Q: What does PBEsol give for AlGa3Sb2As2 (space group Amm2)?
A: The volume is 26 Å³ per atom.

Task: estimate the optB88-vdW result for Ta2Nb3W intermetallic (space group Cm) (remark: doubtful: it includes the strain energy of another functional's geometry).
Answer: formation energy 0.0 eV per atom

Task: estimate the r2SCAN0 result for Ga3In2As2Sb3 (space group R3m) (+1% (10-10) biaxial strain).
Answer: volume 29 Å³ per atom

Q: What does PET-OMat-S (machine-learned potential) give for Cr2Pt intermetallic (space group Fd-3m)?
A: The lowest optical phonon at the zone centre (negative if imaginary) is 115.1 cm⁻¹.

Task: estimate the PBEsol result for Ag4Zn intermetallic (space group Immm).
Answer: formation energy 0.0 eV per atom

Q: What does r2SCAN give for HgBe2ZnS2Se2 (space group Cmm2)?
A: The mean electron effective mass is 0.19 electron masses.

Q: What does SCAN give for TiVSiGe3 (space group C2) (remark: doubtful: it includes the strain energy of another functional's geometry)?
A: The formation energy is -0.3 eV per atom.

Q: What does PBEsol give for K2Be2PAs (space group P-6m2)?
A: The formation energy is -0.4 eV per atom.

Task: estimate the r2SCAN+D3(BJ) result for NSe (space group C2/c) (at 0.5 GPa).
Answer: longest distance from N to its first shell of neighbours 1.791 Å and change in volume -3.191 %

Q: What does HSE06 give for SrCaMgSe3 (strontium calcium magnesium selenide) (space group C2/c) (remark: doubtful: it includes the strain energy of another functional's geometry)?
A: The energy of mixing from Ca2MgSe3 and Sr2MgSe3 in the Immm structure is 7.009 meV/atom.

Q: What does PBEsol give for Mg3HgSe4 (magnesium mercury selenide) (space group P-43m)?
A: The hole mass (harmonic mean over directions) is 0.351 m_e, the shear modulus (Hill average) is 14.64 GPa, the Young's modulus (Hill average) is 39.90 GPa, the highest zone-centre vibration of the computed cell is 294.1 cm⁻¹, the energy of mixing from MgSe and HgSe in the F-43m structure is 7.371 meV/atom and the Poisson's ratio (Hill average) is 0.363.

Task: estimate the HSE06 result for CsInBr3 (space group Imm2) (-1.5% biaxial strain in the (001) plane).
Answer: calculated smallest direct gap 3.597 eV

Q: What does OFR2 give for Ba2SnNbO6 (space group Fm-3m) (on the lattice of Ba2SnBiO6)?
A: The calculated band gap is 0.0 eV.

Q: What does LDA give for hexagonal BaBr2 (remark: doubtful: it includes the strain energy of another functional's geometry)?
A: The formation energy is -2.5 eV per atom.
Experimentally, BaBr2 (Pnma) has a formation enthalpy of -180.4 kcal/mol (298 K).

Q: What does PBEsol give for Ir2SbAsSe2 (space group P21) (-0.75% uniaxial strain along [001])?
A: The calculated smallest direct gap is 1.368 eV.

Q: What does vdW-DF2 give for Hf2B (space group R3m)?
A: The calculated band gap is 0.0 eV.

Q: What does PBEsol+U give for GaAlNi4Hf4Sb2 (space group I-4) (remark: doubtful: it includes the strain energy of another functional's geometry)?
A: The energy of mixing from Hf2Ni2AlSb and Hf2Ni2GaSb in the I-42d structure is 0.404 meV/atom.

Task: estimate the rVV10 result for VMo2TaS8 (vanadium molybdenum tantalum sulfide) (space group Pmm2) (+1.5% shear deformation between [010] and [100]).
Answer: calculated band gap 0.0 eV

Q: What does PET-OMat-S (machine-learned potential) give for monoclinic TaBiBa2O6 (uniaxially strained by +1% along [001])?
A: The energy relative to the unstrained cell is 0.765 meV/atom and the uniaxial stress, positive in tension is 1.530 GPa.

Q: What does r2SCAN give for SnGe (tin germanide) (space group C2/m) (at 8 GPa)?
A: The lattice constant a is 13.77 Å, the lattice constant b is 4.175 Å, the lattice constant c is 7.242 Å, the density is 6.193 g/cm³, the mean distance to the nearest neighbour is 2.469 Å and the shortest distance from Ge to its first shell of neighbours is 2.381 Å.

Task: estimate the r2SCAN result for TaNb3Pt (space group Cm).
Answer: mean distance from Nb to its 14 nearest neighbours 3.008 Å and mean distance from Ta to its 14 nearest neighbours 3.008 Å

Q: What does r2SCAN give for hcp Rh (space group P6_3/mmc) (at 4 GPa)?
A: The resistivity from phonons at 300 K (in the basal plane) is 10.09 μΩ cm, the resistivity from phonons at 300 K (along c) is 6.688 μΩ cm, the electron-phonon coupling constant λ is 0.523 and the electrons' mean free path at 300 K is 5.051 nm.
In experiments on Rh (Fm-3m) at ambient pressure, the resistivity is 4.7 μΩ cm (293 K, pure, annealed), the resistivity is 4.55 μΩ cm (273 K, printed as conductivity) and the electron–phonon coupling constant is 0.27 (empirical, from tunnelling, Tc and specific heat).

Q: What does TASK give for CsAuBr6 (space group R-3) (remark: doubtful)?
A: The mean electron effective mass is 2.04 electron masses.

Task: estimate the HSE06 result for TaMo5 intermetallic (space group Cmmm).
Answer: volume 16 Å³ per atom

Task: estimate the MACE-MPA-0 (machine-learned potential) result for MgLuPO (space group R-3m).
Answer: bulk modulus 98 GPa

Q: What does r2SCAN+D3(BJ) give for ZnBiI (zinc bismuth iodide) (space group Cmcm) (uniaxially strained by +0.8% along [001])?
A: The lattice constant a is 4.784 Å, the lattice constant b is 20.77 Å, the lattice constant c is 4.328 Å, the density is 6.199 g/cm³, the mean distance to the nearest neighbour is 2.686 Å and the shortest distance from Zn to its first shell of neighbours is 2.682 Å.

Task: estimate the r2SCAN+SOC result for Nb6MoSn (space group Pm-3).
Answer: volume 18 Å³ per atom

Task: estimate the r2SCAN result for Ga4InP3As2 (space group R3m) (uniaxially strained by +0.5% along [11-20]).
Answer: lowest optical phonon at the zone centre (negative if imaginary) 45.06 cm⁻¹

Task: estimate the LDA result for Ti2MoSi (titanium molybdenum silicide) (space group P4_2/mmc).
Answer: density of states within about 0.2 eV of the Fermi level 1.359 states/eV per atom

Q: What does PBEsol give for La2AgGa3 intermetallic (space group Cm)?
A: The bulk modulus is 69 GPa.

Task: estimate the DD-r2SCANH result for SrCdICl3 (space group R3m).
Answer: calculated band gap 4.2 eV

Task: estimate the PBEsol+D3(BJ) result for CaS2O6 (space group R3).
Answer: volume 16 Å³ per atom